Computed values

r2SCAN meta-GGA run on Ni₄MgB [P6/mmm] finished: reflectivity (450 nm) = 55 %, reflectivity (550 nm) = 61 %, reflectivity (633 nm) = 62 %, reflectivity (650 nm) = 62 %
r2SCAN meta-GGA run on Pa₂CH₂ [P-3m1] finished: reflectivity (450 nm) = 38 %, reflectivity (550 nm) = 37 %, reflectivity (633 nm) = 40 %, reflectivity (650 nm) = 41 %
r2SCAN meta-GGA run on In₇AuBa₂ [P4mm] finished: reflectivity (450 nm) = 60 %, reflectivity (550 nm) = 59 %, reflectivity (633 nm) = 59 %, reflectivity (650 nm) = 59 %
r2SCAN meta-GGA run on AuNiNbTi [P4mm] finished: reflectivity (450 nm) = 59 %, reflectivity (550 nm) = 58 %, reflectivity (633 nm) = 59 %, reflectivity (650 nm) = 59 %
r2SCAN meta-GGA run on RuMoTi₂ [P4/mmm] finished: reflectivity (450 nm) = 56 %, reflectivity (550 nm) = 58 %, reflectivity (633 nm) = 57 %, reflectivity (650 nm) = 56 %
r2SCAN meta-GGA run on Co₄AcYB₄ [P4/mmm] finished: reflectivity (450 nm) = 40 %, reflectivity (550 nm) = 48 %, reflectivity (633 nm) = 52 %, reflectivity (650 nm) = 52 %
r2SCAN meta-GGA run on ZnPt₃Pd₂ [Fddd] finished: reflectivity (450 nm) = 64 %, reflectivity (550 nm) = 68 %, reflectivity (633 nm) = 71 %, reflectivity (650 nm) = 72 %
r2SCAN meta-GGA run on BiPd₂Y₅ [I4/mcm] finished: reflectivity (450 nm) = 34 %, reflectivity (550 nm) = 43 %, reflectivity (633 nm) = 53 %, reflectivity (650 nm) = 54 %
r2SCAN meta-GGA run on Ir₃Rh₃Ta₂ [Pmmm] finished: reflectivity (450 nm) = 59 %, reflectivity (550 nm) = 61 %, reflectivity (633 nm) = 55 %, reflectivity (650 nm) = 54 %
r²SCAN+rVV10 run on SnAg₄Ba₂Sb₃ [P-4m2] finished: reflectivity (450 nm) = 43 %, reflectivity (550 nm) = 39 %, reflectivity (633 nm) = 34 %, reflectivity (650 nm) = 35 %
r2SCAN meta-GGA run on SnAuSc₄N [Cmcm] finished: reflectivity (450 nm) = 44 %, reflectivity (550 nm) = 49 %, reflectivity (633 nm) = 45 %, reflectivity (650 nm) = 46 %
r2SCAN meta-GGA run on MgCu8In3 [P3m1] finished: reflectivity (450 nm) = 69 %, reflectivity (550 nm) = 74 %, reflectivity (633 nm) = 74 %, reflectivity (650 nm) = 74 %